Simulation summary

BaSrMoWO₈ (I4̄, tetragonal), on the lattice of BaCaMoWO8 by r2SCAN => computed Eg^dir 4.456 eV